Calculated properties

tetragonal Sr₃Lu₂O₅Br₂ (I4/mmm) / r²SCAN shifted to the HSE06 gap / ordinary index no at 589 nm (E ⊥ c): 1.91 / real part of the refractive index for E ∥ c at 589 nm: 1.92